Computed values

germanium substituting for silicon near the interface of amorphous SiO2 on amorphous InGaZnO4 (0.9 Å into the amorphous SiO2 from interface 2, at a site bonded to 4 O) was studied in TASK (remark: one site in one model; shallow levels aren't counted), where its charge state stable throughout the band gap of amorphous InGaZnO4 equals 0.00 e. Within r²SCAN, Sn on Ga's site with added F near the interface of amorphous HfO2 on amorphous InGaZnO4 (6.2 Å into the amorphous InGaZnO4 from interface 1) (remark: one site in one model; shallow levels aren't counted) is found to have a charge state stable throughout the band gap of amorphous InGaZnO4 of 0.00 e.